Calculated properties

* ordered Zn0.75Hg0.25Te (P-43m, no. 215), ordered, space group P-42m: PW91 (remark: doubtful: it includes the strain energy of another functional's geometry) energy difference ΔE with respect to the P-43m ordered configuration -0.100 meV per atom
* ordered Sn0.75Si0.25C (P-43m, no. 215), ordered, space group P-42m: DFT-PBEsol (remark: doubtful: it includes the strain energy of another functional's geometry) energy difference ΔE with respect to the P-43m ordered configuration 0.002 meV per atom
* GaB3P4 (Amm2, no. 38), ordered, space group Ima2: PW91 (remark: doubtful: it includes the strain energy of another functional's geometry) energy difference ΔE with respect to the P-43m ordered configuration 8.889 meV per atom